Within ωB97M-V/C-PCM//B3LYP-D4, Si–N bond cleavage in the silicon nitride cluster model Si(NH₂)₃-NHSiH₃ by HF with H₃PO₄ in aqueous solution (with 3 extra water molecules treated explicitly, 1 mol L⁻¹ preassembled etchant, via an associative pathway) (remark: this method missed its lab check) is found to have a Gibbs free energy of the fourth intermediate (adduct) relative to the separated reactants at 25 °C of -95.5 kJ mol⁻¹ and a Gibbs energy change from the separated reactants to the fifth transition state (Si–N bond rupture) at 25 °C of -54.8 kJ mol⁻¹.
Within PBE0-D3(BJ)/SMD//B3LYP-D4, acetolysis of the Si-N bond of the silicon nitride cluster model SiF₃-N(SiH₃)₂ by acetic acid in aqueous solution (3 added explicit waters, c(etchant) = 1 mol/L, along the associative path) (remark: this method missed its lab check) is found to have a Gibbs free energy of the fourth intermediate (adduct) relative to the separated reactants at 25 °C of 10.7 kJ mol⁻¹, a Gibbs energy of the fifth transition state relative to the separated reactants, Si-N breaks and H transfer, 25 °C of 22.0 kJ mol⁻¹ and a Gibbs energy ΔG of the post-reactive complex relative to the reactants at infinite separation (25 °C) of 3.1 kJ mol⁻¹.
Within LC-ωPBE-D3(BJ)/SMD//B3LYP-D4, the attack of H₃PO₄(aq) that breaks the Si–N bond of Si(NH₂)₂(OH)-NHSiH₃ (a cluster representing silicon nitride) (4 added explicit waters, c(etchant) = 1 mol/L, along the associative path) (remark: this method missed its lab check) is found to have a Gibbs free energy of the fourth intermediate (adduct) relative to the separated reactants at 25 °C of -52.5 kJ mol⁻¹, a TS5 Gibbs energy minus the sum of the isolated reactant Gibbs energies (2 H transfers, T = 25 °C) of -40.7 kJ mol⁻¹, a Gibbs energy change from the separated reactants to the fifth intermediate (adduct) at 25 °C of -88.3 kJ mol⁻¹, a free-energy change at 25 °C on going from the separated reactants to the sixth transition state (cleavage of the Si-N bond) of -57.3 kJ mol⁻¹ and a Gibbs energy ΔG of the post-reactive complex relative to the reactants at infinite separation (25 °C) of -105.2 kJ mol⁻¹.
H₃PO₄-assisted hydrolysis of the Si–O bond in the silicon oxynitride cluster model Si(NH₂)₂(OH)-OSiH₃ in aqueous solution (3 added explicit waters, c(etchant) = 1 mol/L, along the associative path) was studied in PBE0-D3(BJ)/SMD//B3LYP-D4 (remark: this method missed its lab check), where its Gibbs free energy of the fourth intermediate (adduct) relative to the separated reactants at 25 °C equals -59.6 kJ mol⁻¹.